Computed values

formula & space group & case & theory & remark & E$_{surf}$ [J m⁻²] \\
\hline
tetragonal dialuminum tritelluride & I$\bar{4}$2d, no. 122 & (101) face & r2SCAN & may be polar & 0.19 \\